Simulation summary

At the RPA@r²SCAN level, NiCo₂MoSi₅ (space group No. 8) shows a formation energy per atom of -0.26 eV per atom. At the rev-vdW-DF2 level, AsFCl2 (space group Cm) shows a formation energy per atom of -1.24 eV per atom. According to DFT (PBEsol), PbCo₅ (space group No. 65) (spins ferromagnetic) has an average volume per atom of 12.2 Å³ per atom. At the r2SCAN meta-GGA level, cubic FeCsO₂ (remark: not the ground state) shows a formation energy per atom of -1.63 eV per atom. According to mBJ, SrBaCl₄ (space group No. 123) (+1.6% biaxial strain in the (110) plane) has a computed minimum direct band gap of 6.958 eV. At the r2SCAN meta-GGA level, Si₄CSn₃ (space group No. 25) (-2% biaxial strain in the (001) plane) shows a unit cell dimension a of 3.854 Å, a b lattice parameter of 7.830 Å, a c lattice constant of 5.680 Å, a ρ_calc of 4.655 g/cm^3, an average nearest-neighbor distance of 2.243 Å and a shortest Si–X distance (X in the first shell) of 1.917 Å. At the HSE06 hybrid DFT level, Pb₄Ge₇C₅ (space group No. 6) (remark: doubtful: it includes the strain energy of another functional's geometry) shows a formation energy per atom of 0.68 eV per atom. At the r2SCAN meta-GGA level, Zr₂Al₄C₅ (space group No. 166) (+1% uniaxial strain along [1-100]) shows a DOS within ~0.4 eV of E_F of 0.152 states/eV per atom, an energy relative to the unstrained structure of 1.268 meV per atom and an applied uniaxial stress (σ > 0 for tension) of 3.428 GPa. At the r²SCAN+D3(BJ) level, TiZrS₄ (space group No. 10) (-1.5% biaxial strain in the (100) plane) shows an energy relative to the unstrained structure of 5.697 meV per atom and a ⟨σ_∥⟩ (tension positive) of -2.815 GPa. According to r2SCAN meta-GGA, SrCuInS3 (space group Cmcm) (-1% uniaxial strain along [001]) has an average volume per atom of 20.8 Å³ per atom. At the DFT (PBEsol) level, UAsTe (space group No. 129) (+4.5% biaxial strain in the (001) plane) shows a lowest zone-center optical phonon frequency (negative if imaginary) of 46.60 cm^-1. According to r²SCAN+D3(BJ), FeN₃O₃Br (space group No. 186) (at 3 GPa) (remark: doubtful) has a conduction-band effective mass of 4.68 m0. At the EAM (force field) level, CuMo₃ (space group No. 223) (remark: without LO-TO splitting) shows a top zone-centre optical mode of 350 cm^-1. According to DFT (PBEsol), Li2HgSiSTe3 (space group Cm) has an average Li-site bond length (4 nearest neighbors) of 2.636 Å. At the SCAN+rVV10 level, RhSeSO₈ (space group No. 8) shows a reflectivity at 589 nm of 11.73 %, a n(589 nm) of 2.031, a 589 nm extinction coefficient of 0.125, a n(193 nm) of 1.510 and a 193 nm extinction coefficient of 0.738. At the mBEEF level, Ni₇Ta (space group No. 225) shows a formation energy per atom of -0.10 eV per atom.